DFT results

rhombohedral B2O3 (R-3c, no. 167), 2D sheet, 1 layer
functional: HSE06@PBE
calculated energy band gap: 7.59 eV
observed: bulk B2O3 (amorphous): optical gap = 7.2 eV (UV absorption edge)

(1 0 0) orthorhombic VCoAg surface (Imm2, no. 44), 4.5 Å film
functional: DFT (PBE)
remark: doubtful
electron work function: 4.06 eV

monoclinic LiPSe2 (Cc, no. 9)
functional: PET-MAD-S 1.6 (machine-learned potential)
Voigt–Reuss–Hill shear modulus: 15.23 GPa
isotropic Young's modulus in the Voigt–Reuss–Hill (VRH) scheme: 36.89 GPa
ω_max(Γ) of the simulation cell: 399.1 cm-1
Poisson's ratio νH in the Hill approximation: 0.211
longitudinal sound speed in the polycrystalline material: 3.348 km s⁻¹
polycrystalline shear wave velocity: 2.026 km s⁻¹

In2GaAl2P2As3 (Pm)
functional: WC
remark: doubtful: it includes the strain energy of another functional's geometry
E_mix (ref. Ga3Al2P2As3 and In3Al2P2As3, both Cm): -2.275 meV per atom

PtNi3 (P4/mmm), (110) surface, 7.4 Å film
functional: DFT (PBEsol)
DOS within ~0.2 eV of EF: 1.744 states/eV per atom
spin polarization near the Fermi level: -66.12 %
highest spin moment of any atom: 0.780 μB

(11-20) rhombohedral ordered Cd0.5Hg0.5S surface (R3m, no. 160), 8.4 Å film
functional: hybrid DFT (HSE06)
E_vac − E_CBM: 4.41 eV

α-SnO (P4/nmm, no. 129), 2D sheet, 5 layers
functional: PBE+D3(BJ)
calculated Eg^dir: 1.755 eV
observed: bulk SnO (P4/nmm): smallest direct gap = 2.27 eV

trigonal SnPtS2Se2 (P-3m1, no. 164)
functional: DFT (LDA)
DOS within ~0.4 eV of EF: 0.167 states/eV per atom

NaBaP (P-62m), (10-10) surface, 13.6 Å film
functional: DFT (PBE)
remark: doubtful: it includes the strain energy of another functional's geometry
γ_surf: 0.55 J m⁻²

tetragonal TiHfCN (P4/mmm, no. 123)
functional: PET-MAD-S 1.6 (machine-learned potential)
Voigt–Reuss–Hill shear modulus: 173.7 GPa
isotropic Young's modulus in the Voigt–Reuss–Hill (VRH) scheme: 415.5 GPa
C11: 458.2 GPa
C12: 174.5 GPa
C13: 70.92 GPa
C33: 504.8 GPa

(1 0 0) orthorhombic ordered Ga0.2Al0.8Sb surface (Imm2, no. 44), 4.4 Å film
functional: SCAN
remark: doubtful: it includes the strain energy of another functional's geometry
γ_surf: 0.56 J m⁻²

monoclinic NbSnS4 (P2/m, no. 10), 2D sheet, 1 layer
functional: r²SCAN+D3(BJ)-ATM
formation enthalpy: -0.79 eV atom⁻¹

LaPd2Ge2 (Fmmm), Al substituting for Ge, under +1.6% of biaxial strain in the (110) plane (on the ordered crystal's own axes), 10% Al
functional: DFT (PBE)
a: 6.131 Å
lattice constant b: 6.339 Å
unit cell dimension c: 10.36 Å
average distance from the dopant site to its 5 nearest neighbors: 2.537 Å
relative variation of the volume per atom: 0.122 %

trigonal Mg3CdZn2O6 (P3m1, no. 156)
functional: DFT (PBE)
a: 3.343 Å
unit cell dimension c: 16.11 Å

(11-20) rhombohedral BeGeAs2 surface (R3m, no. 160), 5.8 Å film
functional: DFT (PBE)
mean nearest-neighbour distance: 2.297 Å
slab thickness between the outermost nuclei: 4.320 Å
closest atom–atom distance: 2.200 Å

TiSiO4 (C2), Al substituting for Si, 1 in 6
functional: DFT (PBEsol)
a: 5.621 Å
lattice constant b: 9.735 Å
unit cell dimension c: 9.149 Å
average distance from the dopant site to its 4 nearest neighbors: 1.743 Å
relative variation of the volume per atom: 1.763 %